We ran DFT-r2SCAN on tetragonal Y5Al3C4 [P4/mbm, #127] and found that its reflectance dip wavelength is 400 nm and its R_min at the reflectivity dip is 35 %.
When Ni7AlAs2Te2 [I4/mmm] is calculated with DFT-r2SCAN, the total DOS at the Fermi energy calculated with SOC is 0.31 per eV per atom.